Simulation summary

formula	system	theory	magnetization M [μ_B/atom]
CoMoS2Se2	freestanding sheet, -1.5% in-plane uniaxial strain perpendicular to the shortest lattice vector	DFT (PBEsol)	0.16